DFT results

- wolframite-type FeO4W, +1.5% isotropic strain within the (001) plane: MVS reflectance at 589 nm 11.21 %, RI at 589 nm 1.985, Im(ñ) at 589 nm 0.179, RI at 193 nm 1.788, Im(ñ) at 193 nm 1.254 [expt.: unstrained FeO4W (ferberite, P2/c): refractive index 2.305 (single listed value for biaxial crystal)]
- zinc-blende PbTe: DFT (PBEsol) crystal density 5.978 g/cm^3, nearest-neighbor distance averaged over all atoms 3.114 Å, a-axis length 7.192 Å, Pb-site bond length averaged over the 4 nearest neighbours 3.114 Å [expt.: PbTe (altaite, Fm-3m): density 8.16 g/cm³ (293 K)]